{"compound": "CH3N3O2S", "space_group": "P-1", "system": "at 1 GPa", "method": "rVV10", "remark": "without LO-TO splitting", "highest optical phonon frequency at Γ [cm-1]": 3101}
{"compound": "ordered Hf0.5Zr0.5In3", "space_group": "P4/mmm", "method": "DFT-r2SCAN", "formation energy [eV/atom]": -0.24}